DFT results

## uncovered Cu(111) compared with a SiOCH surrogate, methylated amorphous SiO2 carrying 2.8 Si-bound CH3 and 1.4 OH per nm², initial uptake of RuO4 after the inhibitor bis(dimethylamino)dimethylsilane (100 Pa; a layer with a one-molecule gap in each cell wherever it stays, which leaves SiOCH with none), precursor at 10 Pa
transition-state theory on optB88-vdW//r²SCAN+rVV10 (no better than guessing on published processes) results
remark: r2SCAN+rVV10 missed its lab check on sticking probabilities; first steps on ideal surfaces, not a film's selectivity; one patch of a glass that a learned potential made; the slab may have a lower form; this approach missed its lab check on selectivity; uptake on Cu(111) may be too high; uptake on SiOCH may be too low
base-10 logarithm of the uptake rate on Cu(111) relative to SiOCH at 150 °C: 12.0
base-10 logarithm of the uptake rate on Cu(111) relative to SiOCH at 250 °C: 10.5
base-10 logarithm of the uptake rate on Cu(111) relative to SiOCH at 350 °C: 9.5